## amorphous InGaZnO4 of low density (5.24 g/cm³), O atom (bonded to 2 Ga and 2 Zn; to 1 Ga and 2 Zn without the defect; 3.82 Å from the defect) at an O vacancy (charge +2; the missing O was bonded to 1 In, 2 Ga and 1 Zn; nearest metals Ga at 1.9 Å, Ga at 2.0 Å, Zn at 2.1 Å, In at 2.5 Å and Zn at 3.7 Å)
HSE06 on r2SCAN geometries results
remark: such values missed their lab check; a learned potential made the glass; includes a lasting rearrangement of the glass; the sign means little, as η is near 1
¹⁷O quadrupolar coupling constant C_Q: 1.84 MHz